Simulation summary

When the gas-phase dissociation GaMe2(Me-amd)⁺ → GaMe(Me-amd)⁺ + CH3 (Me-amd: N,N'-dimethylacetamidinato) is calculated with ωB97M-V//ωB97X-D3(BJ) (remark: not checked against measurements), the E_diss at 0 K is 1.05 eV.